DFT results

Within GW (G0W0@PBE), Ba2NF in R-3m (at 2 GPa) is found to have a calculated smallest direct gap of 1.774 eV.

MgY5 in #187 was studied in DFT-HSE06, where its calculated E_gap equals 0.00 eV.